First-principles data

According to PBEsol, cobalt [P6₃/mmc, no. 194] ([101̄0] tensile deformation with full transverse and shear relaxation) (remark: past the first instability in PBEsol) has a volumetric strain at a tensile strain of 12.5% of 6.1 %, a volumetric strain at a tensile strain of 15% of 7.4 %, a volumetric strain at a tensile strain of 17.5% of 8.5 %, a volumetric strain at a tensile strain of 20% of 9.8 %, a volumetric strain at a tensile strain of 22.5% of 10.9 % and a volumetric strain at a tensile strain of 25% of 11.9 %.

At the r²SCAN level, silicon carbide [F4̄3m, no. 216] (shear plane (001), shear direction [100], remaining stresses zero) shows a ΔV/V0 at shear strain γ = 21% of 1.8 %, a ΔV/V0 at shear strain γ = 24.5% of 2.2 %, a ΔV/V0 at shear strain γ = 28% of 2.6 %, a ΔV/V0 at shear strain γ = 31.5% of 3.0 %, a ΔV/V0 at shear strain γ = 35% of 3.4 % and a ΔV/V0 at shear strain γ = 35.9% of 3.4 %.